{"formula": "BiPd", "sg": "#194", "case": "(21-30) face", "xc": "r²SCAN", "work function [eV]": 4.33}
{"formula": "Sn3S4", "sg": "C2/m", "xc": "r2SCAN's bands fitted to HSE06's (with spin-orbit coupling)", "band gap of the bands used, in HSE06 with spin-orbit coupling [eV]": 0.73}
{"formula": "La2S2Si2Sr", "sg": "#166", "xc": "GGA-PBEsol", "theoretical band gap [eV]": 0.00}
{"formula": "NiThZn12", "sg": "#226", "xc": "DFT-LDA", "formation energy [eV per atom]": -0.24}
{"formula": "Ag2CdGa12Te20", "sg": "R3", "xc": "r2SCAN+rVV10", "bulk modulus [GPa]": 27}
{"formula": "xenon difluoride (XeF2)", "sg": "#139", "xc": "HSE", "theoretical least direct gap [eV]": 4.30, "theoretical band gap with spin-orbit coupling [eV]": 3.93}
{"formula": "Ag3HgO4P", "sg": "#3", "xc": "HSEsol", "volume [Å³ per atom]": 14.3}
{"formula": "Ga2HfS4", "sg": "#156", "case": "temperature: 300", "xc": "r2SCAN+rVV10", "lattice thermal conductivity along c at 300 K by the Boltzmann equation in r2SCAN [W/(m K)]": 0.97}
{"formula": "AlCa2Mg2N3O", "sg": "#156", "xc": "HSE", "magnetic moment [μB per atom]": 0.00}
{"formula": "GaH8Na6", "sg": "#225", "xc": "GGA-PBEsol", "magnetic moment [μB per atom]": 0.00}
{"formula": "Al4Be24Co4FeRuSi2", "sg": "#156", "xc": "r²SCAN", "formation energy [eV per atom]": -0.31}
{"formula": "Be4Si2CN4", "sg": "I-4m2", "case": "temperature: 300", "xc": "Boltzmann equation in r2SCAN+rVV10", "mean lattice thermal conductivity in r2SCAN with dispersion forces at 300 K [W/(m K)]": 34.5, "lattice thermal conductivity in its worst direction at 300 K by the Boltzmann equation in r2SCAN [W/(m K)]": 13.71, "ratio of the best direction's lattice thermal conductivity to the worst's at 300 K by the Boltzmann equation in r2SCAN": 3.28, "mean width of the phonons, as a share of their frequency, at 300 K by the Boltzmann equation in r2SCAN [%]": 0.82, "share of the lattice thermal conductivity that is tunnelling between modes at 300 K by the Boltzmann equation in r2SCAN [%]": 1.49}